Calculated properties

L12-ordered Fe3Pt was studied in r2SCAN, where its ρ_calc equals 11.46 g/cc, its formation energy ΔEcp relative to the most competing phases equals 52 meV per atom, its crystal binding energy relative to isolated atoms equals 5.07 eV/atom and its Fermi-level density of states equals 0.93 per eV per atom.
orthorhombic CaRhBi (space group Pnma) was studied in PBEsol, where its magnetic moment equals 0.0 μ_B/atom.
Within r2SCAN+rVV10, against HSE06's band edges, a sodium atom occupying a cadmium lattice site in monoclinic HgCd2S3 (space group Cc) is found to have an ionization energy of the deepest defect level, measured from the nearer band edge of 0.42 eV, a donor energy level below the bottom of the conduction band of 1.11 eV and an acceptor transition level of the dopant relative to the valence-band maximum of 0.42 eV.
cubic Zr31SiN32 (space group Pm-3m) was studied in r2SCAN, where its volume per atom equals 12 A^3/atom.
Within r2SCAN+U, monoclinic Gd2MoO6 (space group C2/c) is found to have an OH adsorption free energy of 2.76 eV, an OER overpotential of 1.53 V, a ΔG(OH* → O*) of 2.11 eV and an absolute deviation of the OH* → O* reaction free energy from 1.6 eV of 0.51 eV.
triclinic KY7Mo8F48 (space group P-1) was studied in r2SCAN+U, where its ρ_calc equals 3.70 g/cc and its formation energy ΔEcp relative to the most competing phases equals 80 meV per atom.
Within r2SCANh, triclinic Zr4Mo7SeO32 (space group P1) is found to have a computed Eg^SOC of 4.01 eV, a ρ_calc of 4.77 g/cc and a formation energy ΔEcp relative to the most competing phases of 26 meV per atom.
The (112) surface of Ba5Sn3 (space group I4/mcm) was studied in r2SCAN, where its ionization energy equals 2.0 eV.
Within r2SCAN, trigonal Li2GeF6 (space group P321) is found to have a G of 28 GPa and an elastic modulus of 71 GPa.
Within r2SCAN, the (101) surface of FeCo4Al (space group C2/m) is found to have a WF of 4.8 eV.
Within r2SCAN, an oxygen self-interstitial in orthorhombic MgZr3O (space group Cmcm) is found to have a binding energy of a single interstitial O atom of 5.33 eV, an effective volume of one added oxygen atom of 0.2 Å³ and a difference in total cell magnetic moment (with minus without one interstitial O atom) of 0.00 μ_B.
Within r2SCAN+rVV10, LaNiIn (space group P-62m) is found to have a volume per atom of 22 A^3/atom.